First-principles data

Crystal  Space group  Method  Average volume per atom [A^3/atom]
tetragonal Ga$_{5}$Sn$_{3}$  #123  PET-OMAD-S (machine-learned potential)  21
orthorhombic Pb$_{4}$N$_{2}$Se  #63  DFT (r2SCAN)  23